DFT results

Q: What does DD-PBE0 on HSE06 geometries give for the complex formed by substitutional Pt and the F interstitial in diamond cubic Si [#227] (charge 0, spin 1/2, about Cs symmetry, nucleus: Si with 4 Si at 2.36 Å, 5.93 Å from the atom with the most spin, mean of 2 alike) (remark: sensitive to the k-mesh)?
A: The spin-up minus spin-down electron count in the atom's Voronoi cell is 0.034 electrons.

Q: What does rev-vdW-DF2//r2SCAN+rVV10 give for the etch step (*O)2Si(CH3)2 + HF(g) → (*O)2SiF(CH3) + CH4(g) (HF replacing CH3) on amorphous SiO2 with a surface Si-CH3 density of 4.1 nm⁻² (at the Si that starts bonded to O at 1.64, O at 1.65, C at 1.84 and C at 1.85 Å, whose 1.84 Å bond breaks, 1.45 nm² cell) (remark: r2SCAN+rVV10 missed its lab check on barriers; may include the release of crowding strain; one patch of a glass that a learned potential made; one site of one small amorphous model)?
A: The energy barrier from the adsorbed reactants to the transition state is 1.74 eV, the E(TS) − E(separated reactants) is 1.35 eV and the activation energy of the reverse reaction starting from the adsorbed products is 3.64 eV.

Q: What does PBE0-D3(BJ) give for the gas-phase reaction [Ga(NH2)]2 → 2 Ga(NH2) (remark: not checked against measurements)?
A: The ΔH_diss(298 K) is 86.8 kJ mol⁻¹ and the reaction entropy at 298 K and 1 bar is 164 J/(mol K).

Task: estimate the RPBE result for the fcc Cu(111)/Cl/fcc Cu(111) junction with 7.5 Cl atoms per nm² (listed from the bottom up, close-packed rows parallel, the two leads aligned) (remark: the same calculation in r2SCAN missed its lab check; an idealized interface; a small or negative work is unsure).
Answer: work of separation at the weakest cut -0.12 J m-2

Q: What does GGA-PBEsol give for Ge on Ta's site at the 1/2⟨111⟩ edge dislocation in Ta [Im-3m] (Burgers vector 1/2⟨111⟩, line along ⟨112⟩, glide plane (110), one defect per 8.0 Å of line)?
A: The nearest-neighbor distance of Ge in the bulk is 2.84 Å and the net charge on the germanium atom from Löwdin population analysis, in the bulk is -0.45 e.

Q: What does r²SCAN give for a Ga atom (bonded to 4 O; 3.58 Å from the defect) at an O vacancy (charge +2; the missing O was bonded to 1 In, 1 Ga and 1 Zn; nearest metals In at 2.6 Å, Zn at 2.7 Å, Zn at 2.8 Å, Ga at 2.9 Å and In at 3.1 Å) in a-InGaZnO4 (cooling rate 270 K/ps) (remark: not checked against measurements; a learned potential made the glass; includes a lasting rearrangement of the glass; without the cell's charged background, about 0.2 eV higher per unit of positive charge; with the core hole its sign may differ)?
A: The initial-state ΔBE(Ga 1s) vs. the Ga mean in the defect-free film is 0.17 eV and the initial-state Ga 1s core-level shift (CLS) from the same atom's binding energy in the pristine structure is 0.08 eV.

Task: estimate the PBE0-D3(BJ)//ωB97X-D3(BJ) result for the gas-phase ion-pair formation e⁻ + SiCl3(StBu) → SiCl2(StBu)⁺ + Cl⁻ + e⁻ (remark: not checked against measurements).
Answer: thermodynamic energy threshold E_thr at 0 K 7.86 eV

Q: What does r²SCAN give for GaN [P63mc] (wurtzite structure, in shear on (10-11) along [-12-10], other stresses relaxed)?
A: The true (Cauchy) shear stress when sheared by 21% is 19.8 GPa, the true (Cauchy) shear stress when sheared by 24.5% is 21.9 GPa, the true (Cauchy) shear stress when sheared by 28% is 23.5 GPa, the true (Cauchy) shear stress when sheared by 31.5% is 24.1 GPa, the true (Cauchy) shear stress when sheared by 33.2% is 23.9 GPa and the true (Cauchy) shear stress when sheared by 35% is 22.7 GPa.

Q: What does HSE give for a S-on-O substitution in rutile (TiO2) (remark: this charge state isn't settled)?
A: The r_min(S–O), charge state q = +6 is 1.51 Å, the sulfur displacement from the lattice site in the +6 charge state is 1.64 Å, the r_min(S–Ti), charge state q = 0 is 2.26 Å and the sulfur displacement from the lattice site in the 0 charge state is 0.27 Å.

Q: What does HSE give for Hf interstitial near the m-HfO2(001)/a-SiO2 interface (1.1 Å into the amorphous SiO2 from interface 2, bonded to 5 O at charge +4, bonded to 6 O at charge -2) (remark: one site in one model; includes a wider rearrangement of the stack; the defect moves or rebonds away from this site; this method missed its lab check; includes rebonding)?
A: The ΔQ between the relaxed geometries of charge states +2 and 0 is 10.7 amu^½ Å.

Q: What does LAK + Boltzmann transport with a constant relaxation time give for Chevrel-phase YMo6Se8 (r2SCAN structure) (remark: the same calculation in r2SCAN missed its lab check on Hall coefficients for a constant mean free path; the mean Hall coefficient's sign depends on the scattering that is assumed; so anisotropic that a polycrystal's value can lie far from the mean)?
A: The low-field Hall coefficient R_0 for H ∥ a at T = 295 K is 13.6 ×10⁻¹⁰ m³/C, the ordinary Hall resistivity per unit field ρ_H/B at 295 K for weak B along c (negative for electron-like conduction) is -29.1 ×10⁻¹⁰ m³/C and the direction-averaged initial slope dρ_H/dB of the ordinary Hall resistivity at 295 K (negative if electron-like) is -0.623 ×10⁻¹⁰ m³/C.

Q: What does r2SCAN+SOC + Boltzmann transport with a constant relaxation time give for Zr2CuGe4 [Cmcm] (r2SCAN structure, axes c < a < b) (remark: the same calculation in r2SCAN missed its lab check on Hall coefficients for a constant mean free path; so anisotropic that a polycrystal's value can lie far from the mean)?
A: The low-field Hall coefficient R_0 for H ∥ a at T = 295 K is 10.7 ×10⁻¹⁰ m³/C, the low-field ordinary Hall constant at 295 K for a field applied along the b direction (positive if hole-like) is -0.043 ×10⁻¹⁰ m³/C, the ordinary Hall resistivity per unit field ρ_H/B at 295 K for weak B along c (negative for electron-like conduction) is 11.2 ×10⁻¹⁰ m³/C and the direction-averaged initial slope dρ_H/dB of the ordinary Hall resistivity at 295 K (negative if electron-like) is 7.30 ×10⁻¹⁰ m³/C.

Task: estimate the r²SCAN result for an O atom (neighbours In at 2.12 Å (which has 5 O), In at 2.15 Å (5 O), In at 2.15 Å (4 O), In at 2.52 Å (6 O); 2.73 Å from the defect) at an O vacancy (charge +1; the missing O was bonded to 3 In; nearest metals In at 1.9 Å, In at 2.0 Å, In at 2.9 Å, In at 3.6 Å and In at 3.7 Å) in a-In2O3 (remark: not checked against measurements; a learned potential made the glass; it may ionize in a larger cell; this form is never the stable one in HSE06).
Answer: isotropic ¹⁷O hyperfine constant a_iso -59.8 MHz, ¹⁷O hyperfine tensor eigenvalue closest to zero -52.1 MHz, intermediate-magnitude ¹⁷O A-tensor principal component -52.3 MHz and ¹⁷O hyperfine principal value (largest in magnitude) -74.9 MHz

Q: What does transition-state theory on ωB97M-V//r2SCAN+rVV10 give for the reaction CF3C2H4SH → C3H4F3S* + H* (by S-H scission, opening one of the surface's Si-N bonds) on amorphous Si3N4 with 4.3 NH2 and 4.3 NH per 100 Å² of surface (1.16 nm² cell, gas at 10 Pa) (remark: r2SCAN+rVV10 missed its lab check on sticking probabilities; its edge-sharing tetrahedra may be unusually reactive; one patch of a glass that a learned potential made; the slab has a lower form; with estimated vibrations)?
A: The decadic logarithm of the rate coefficient in s⁻¹ for reaction out of the adsorbed state at 250 °C is 3.6.

Task: estimate the ωB97M-V//ωB97X-D3(BJ) result for gas-phase formation of the bare Al⁺ ion via e⁻ + Al(SiH3) → Al⁺ + SiH3 + 2e⁻ (remark: not checked against measurements).
Answer: thermodynamic energy threshold E_thr at 0 K 8.13 eV

Q: What does ωB97X-D3(BJ) give for gaseous OsMe4⁻ (doublet, anion of: tetramethylosmium)?
A: The shortest distance from the central osmium atom to a ligand carbon atom is 2.020 Å, the longest Os–C distance from the central atom to a ligand is 2.150 Å, the minimum C-Os-C angle is 95 deg and the maximum C-Os-C angle is 157 deg.

Q: What does B2GP-PLYP-D3(BJ)//ωB97X-D3(BJ) give for the gas-phase dissociative electron attachment e⁻ + GaMe2(SMe) → GaMe(SMe) + CH3⁻ (remark: not checked against measurements)?
A: The thermodynamic energy threshold E_thr at 0 K is 3.17 eV.

Q: What does B2GP-PLYP-D3(BJ)//ωB97X-D3(BJ) give for the gas-phase dissociative ionization e⁻ + AlMeF2 → AlMeF + F⁺ + 2 e⁻ (remark: not checked against measurements)?
A: The thermodynamic energy threshold E_thr at 0 K is 24.14 eV.

Q: What does ωB97M-V/SMD//B3LYP-D4 give for the intermediate in the aqueous cleavage of the Nb-N bond of NbO(OH)2-NHNbO(OH)2 (a cluster model of the oxidised surface of a nitride of Nb) by F⁻ (3 further explicit waters, etchant at 1 mol/L, a path on which the metal first binds the new group; at this point: with the bond whole and a new group other than water on the metal)?
A: The Nb-N Wiberg bond order (bond to the leaving group) is 0.40, the IAO charge on the central Nb atom is 1.81 e, the partial charge on the leaving nitrogen from intrinsic atomic orbital analysis is -0.96 e and the WBI of the newly formed Nb–F bond is 0.53.

Q: What does GGA-PBEsol give for an uncharged 180° domain wall in an NbOI2-type monolayer of NbOBr2 (started between two pairs of chains, two walls per 4 cells) (remark: not checked against measurements; the wall may be at a saddle, and functionals differ widely)?
A: The wall line energy γ_DW (negative values indicate a preference for stripes) is 0.18 meV/Å, the wall width (from the steepest gradient between rows) is 4.0 Å and the maximum polar displacement between domain walls normalized to the single-domain value is 1.

Q: What does r2SCAN on HSE06 geometries give for the Mo interstitial in baddeleyite-type HfO2 (charge +2, spin 1, about Ci symmetry, nucleus: O with 1 Mo at 2.05 Å and 3 Hf at 2.16 to 2.20 Å, 2.05 Å from the atom with the most spin, mean of 2 alike) (remark: the ground state is unsure)?
A: The C_Q(¹⁷O) is 2.08 MHz and the spin-up minus spin-down electron count in the atom's Voronoi cell is 0.103 electrons.

Q: What does ωB97M-V//ωB97X-D3(BJ) give for the gas-phase dissociation Nb(NtBu)Br2 → NbBr2 + NtBu (remark: not checked against measurements)?
A: The D_0 is 5.30 eV.

Task: estimate the harmonic transition-state theory on r2SCAN+rVV10//rev-vdW-DF2 result for the reaction ring-C5* → CCCCC* on Ru(10-15) (ring-C5: a ring of bare carbon atoms) (remark: the same calculation in rev-vdW-DF2 missed its lab check on barriers).
Answer: log10 of the forward rate coefficient in s⁻¹ at 200 °C 11.9, log10 of the forward rate coefficient in s⁻¹ at 300 °C 12.2, log10 of the forward rate coefficient in s⁻¹ at 400 °C 12.4 and 300 °C reverse rate constant, log10(k/s⁻¹) -6.6

Q: What does transition-state theory on optB88-vdW//r2SCAN+rVV10 give for the reaction Mo(NtBu)2(NMe2)2 → Mo(NtBu)2(NMe2)* + NMe2* (Mo(NtBu)2(NMe2)2 = bis(tert-butylimido)bis(dimethylamido)molybdenum) at a full inhibitor layer of 3-hexyne (bound by hexyne → C6H9* + ½ H2; 2.8 per nm²), less one molecule per cell, on clean TiN(100) (1.78 nm² cell, gas at 10 Pa) (remark: not checked against measurements; from a constrained structure, not a true saddle; with estimated vibrations)?
A: The Arrhenius activation energy at 250 °C, relative to the adsorbed state is 1.50 eV, the decadic logarithm of the rate coefficient in s⁻¹ for reaction out of the adsorbed state at 250 °C is -5.9 and the log10 of the site-normalized forward reaction rate in s⁻¹ at 250 °C, treating the reaction as irreversible is -9.9.